First-principles data

Formula & Space group & Case & Theory & Remark & Result \\
\hline
tin lead sulfide (SnPb2S3) & Immm & (1 0 0) surface, 8.3 Å slab & LDA & - & surface energy per unit area 0.4 J m⁻² \\
GeSb2Se2Te2(10-11) slab & R-3m & 7.1 Å slab & LDA & - & E_vac − EF 4.8 eV \\
Co-Ni-Cu compound Co2Ni2Cu & - & thin (001)-oriented layer, approximately 12 Å thick, indexed in the ordered unit cell, with Ru on the outermost Co sites & PBE & - & density of states within about 0.2 eV of the Fermi energy 1.277 states/eV per atom; degree of spin polarisation around EF -39.13 %; largest local magnetic moment (spin contribution) 1.670 μ_B \\
3C-carborundum & - & neutral Si vacancy (V(Si)), 54-atom cell, C-rich growth conditions & LDA & doubtful: it includes the strain energy of another functional's geometry & formation energy E_f 7.3 eV \\
θ-Al2O3 & C2/m & Ga substituting for Al (4-fold site), 1 in 12 & PBEsol & doubtful: it includes the strain energy of another functional's geometry & substitution energy E_sub 2.8 eV \\
Mn-Al compound Mn2Al5 & P4/mbm & (1 0 0) surface, 4.4 Å slab & PBEsol & - & density of states within about 0.2 eV of the Fermi energy 0.768 states/eV per atom; degree of spin polarisation around EF -18.98 %; largest local magnetic moment (spin contribution) 2.705 μ_B \\
cobalt nickel silicide (CoNiSi2) & Pmn2_1 & (1 0 0) surface, 9.4 Å slab & LDA & - & E_vac − EF 4.8 eV \\
bismuth antimonide (Bi3Sb5) & R3m & neutral Bi vacancy (V(Bi)), 32-atom supercell & PBE & - & average outward displacement of the defect's nearest neighbors -0.664 Å; maximum atomic displacement in the host lattice 1.841 Å \\
AgCuAl & R3m & - & PBE & - & density of states within about 0.2 eV of the Fermi energy 0.309 states/eV per atom \\
CoNi2Al3 & P-3m1 & (10-10) surface, 7.0 Å film & r2SCAN+rVV10 & - & E_vac − EF 4.5 eV \\
magnesium zinc sulfide (MgZn4S5) & R3m & I atom occupying a S lattice site (I(S)) (site 1 of 5), doped with 20% iodine & r2SCAN & - & theoretical widest band gap in the vicinity of the Fermi level 1.915 eV; theoretical HOMO-LUMO energy gap ΔEHL 0.000 eV \\
Ta-Nb-Al compound TaNbAl6 & C2/m & (0 1 0) surface, 9.6 Å slab & LDA & - & density of states within about 0.2 eV of the Fermi energy 0.446 states/eV per atom \\